formula, space group, functional, Sn-site bond length averaged over the 3 nearest neighbours [angstrom]
iron tin silicide (Fe4Sn5Si3), C2, DFT-PBEsol, 2.480